Calculated properties

## a-HfO2 on top of 4H-SiC
r²SCAN with hybrid band edges results
remark: a learned potential made the glass
valence-band offset ΔE_v (barrier for holes from 4H-SiC into HfO2): 2.04 eV
expt.: the interface of SiC with HfO2 (amorphous): valence band offset = 1.74 eV (in size, film, approximate)

## junction between β-AlGaO3 and β-Al1.25Ga0.75O3, coherently strained to (010)-oriented β-Ga2O3
a dielectric-dependent hybrid + spin-orbit coupling results
CBO (β-Al1.25Ga0.75O3 − β-AlGaO3): 0.187 eV
theoretical bandgap of β-AlGaO3: 6.12 eV
theoretical bandgap of β-Al1.25Ga0.75O3: 6.37 eV